Simulation summary

At the PBEsol level, Si at the Ge position (site 1 of 2) in Pd2Ge in P31m (1 in 9) shows a substitution energy of -0.45 eV. According to PBEsol, C substituting for N (next to 3 Si) in Sn3Si3N8 in P-6 (1 in 16) has a substitution energy of 3.68 eV.